Calculated properties

GaTaHfC (space group P$\bar{3}$m1, No. 164) / SevenNet-0 (machine-learned potential) / VRH shear modulus G: 54.40 GPa / isotropic Young's modulus in the Voigt–Reuss–Hill (VRH) scheme: 143.8 GPa / elastic modulus C$_{11}$: 208.9 GPa / elastic modulus C$_{12}$: 92.06 GPa / elastic modulus C$_{13}$: 105.1 GPa / elastic modulus C$_{33}$: 188.2 GPa
Zn$_4$NiY (space group P$\bar{6}$m2, No. 187) / MACE-MPA-0 (machine-learned potential) / VRH shear modulus G: 51.95 GPa / isotropic Young's modulus in the Voigt–Reuss–Hill (VRH) scheme: 131.0 GPa / elastic modulus C$_{11}$: 156.5 GPa / elastic modulus C$_{12}$: 63.33 GPa / elastic modulus C$_{13}$: 54.28 GPa / elastic modulus C$_{33}$: 166.5 GPa
HgPb$_2$O$_2$Cl$_2$ (space group C2/m, No. 12) / DFT-PBEsol / VRH shear modulus G: 13.79 GPa / isotropic Young's modulus in the Voigt–Reuss–Hill (VRH) scheme: 36.07 GPa / VRH Poisson's ratio: 0.308 / polycrystalline longitudinal sound velocity: 2.511 km s⁻¹ / polycrystalline transverse sound velocity: 1.322 km s⁻¹ / Debye temperature derived from elastic moduli: 158.0 K
RuZrHfSi$_2$ (space group C2/m, No. 12) / MACE-MPA-0 (machine-learned potential) / VRH shear modulus G: 86.21 GPa / isotropic Young's modulus in the Voigt–Reuss–Hill (VRH) scheme: 219.5 GPa / frequency of the highest optical mode at Γ in the computed cell: 423.1 1/cm / VRH Poisson's ratio: 0.273 / polycrystalline longitudinal sound velocity: 5.715 km s⁻¹ / polycrystalline transverse sound velocity: 3.192 km s⁻¹